DFT results

With r2SCAN with HSE06's shift, we obtain for amorphous Si63H37 at 1.832 g/cm³ (remark: a learned potential made the glass; this method failed a lab check: refractive index) a refractive index at 633 nm of 3.113.

With r2SCAN with HSE06's shift, we obtain for glassy 51.7In<sub>2</sub>O<sub>3</sub>·17.8Ga<sub>2</sub>O<sub>3</sub>·30.5MgO (remark: a learned potential made the glass) a refractive index at 633 nm of 2.019.

With r2SCAN with HSE06's shift, we obtain for glassy 27.4In<sub>2</sub>O<sub>3</sub>·51SnO<sub>2</sub>·21.7ZrO<sub>2</sub> (remark: a learned potential made the glass) a refractive index at 633 nm of 2.093.

With r2SCAN with HSE06's shift, we obtain for glassy (In<sub>2</sub>O<sub>3</sub>)<sub>0.299</sub>(ZnO)<sub>0.455</sub>(SnO<sub>2</sub>)<sub>0.247</sub> (remark: a learned potential made the glass) a refractive index at 633 nm of 2.114.

Calculations on amorphous In62Sn13Zn13Ga12 oxide with r2SCAN with HSE06's shift (remark: a learned potential made the glass) yield a refractive index at 633 nm of 2.099.

Calculations on glassy (ZnO)<sub>0.56</sub>(SnO<sub>2</sub>)<sub>0.44</sub> with r2SCAN with HSE06's shift (remark: a learned potential made the glass) yield a refractive index at 633 nm of 2.076.

Calculations on amorphous Si74H17O9 at 2.054 g/cm³ with r2SCAN with HSE06's shift (remark: a learned potential made the glass; this method failed a lab check: refractive index) yield a refractive index at 633 nm of 3.523.

With r2SCAN with HSE06's shift, we obtain for glassy Si<sub>52</sub>N<sub>48</sub> (at.%, 2.875 g/cc) (remark: a learned potential made the glass; this method failed a lab check: refractive index) a refractive index at 633 nm of 2.539.

Calculations on glassy 66.7SnO<sub>2</sub>·30.8GeO<sub>2</sub>·2.6Ga<sub>2</sub>O<sub>3</sub> with r2SCAN with HSE06's shift (remark: a learned potential made the glass) yield a refractive index at 633 nm of 1.995.

With r2SCAN with HSE06's shift, we obtain for glassy 23.5In<sub>2</sub>O<sub>3</sub>·29.6SnO<sub>2</sub>·25.9ZnO·21HfO<sub>2</sub> (remark: a learned potential made the glass) a refractive index at 633 nm of 2.075.

With r2SCAN with HSE06's shift, we obtain for amorphous In56Sn37Ge7 oxide (remark: a learned potential made the glass) a refractive index at 633 nm of 2.093.

Calculations on glassy Si<sub>52</sub>N<sub>7</sub>H<sub>41</sub> (at.%, 1.725 g/cc) with r2SCAN with HSE06's shift (remark: a learned potential made the glass; this method failed a lab check: refractive index) yield a refractive index at 633 nm of 2.890.